{"compound": "aluminum nitride", "system": "zinc–yttrium complex (Zn_Al–Y_Al), charge 0, spin 1/2, about Cs symmetry, nucleus: N with 4 Al at 1.89 to 1.90 Å, 2.99 Å from the atom with the most spin, mean of 2 alike", "method": "hybrid DFT (HSE06)", "isotropic ¹⁴N hfcc [MHz]": 1.52, "dipolar hyperfine coupling T of ¹⁴N (A∥ = A_iso + 2T) [MHz]": 1.23, "e²Qq/h (¹⁴N) [MHz]": -0.15, "ηQ": 0.62, "Voronoi spin population of the atom [electrons]": 0.020, "s-orbital spin population in the atom's PAW sphere [electrons]": 0.001}